Simulation summary

We ran DFT-PBE on cubic Pt<sub>3</sub>In<sub>7</sub> (space group Im-3m) and found that its density is 10.40 g/cm³, its energy above competing phases is 2 meV/atom, its cohesive energy is 3.70 eV/atom and its states at Fermi level is 0.22 per eV per atom.